Calculated properties

Crystal; Case; Theory; Remark; Binding energy (positive if bound) relative to 2 separate atoms of interstitial F 4.7 Å into the amorphous SiO2 (Fermi level at the VBM of monoclinic HfO2) [eV]; Binding energy (positive if bound) relative to 2 separate atoms of interstitial F 4.7 Å into the amorphous SiO2 (Fermi level at mid-gap of monoclinic HfO2) [eV]
oxygen vacancy with 2 incorporated fluorine atoms near the interface of monoclinic HfO2(001) on amorphous SiO2; 6.2 angstroms inside the SiO2 (amorphous) from interface 1; HSE06; "one site in one model; includes a wider rearrangement of the stack; not checked against measurements"; 4.13; 4.13